Computed values

1. ScBSb2 (Amm2): r2SCAN theoretical band gap 0.0 eV
2. alpha-tin, 2 GPa: WC theoretical band gap 0.0 eV [lab value: Sn (α (gray tin), Fd-3m) at ambient pressure: band gap = 0.0 eV (zero-gap)]
3. NaLiAl2Se4 (C2221): HSE06@PBE theoretical band gap 3.5 eV
4. WPCl (P-6m2), at 0.5 GPa: LDA theoretical band gap 0.0 eV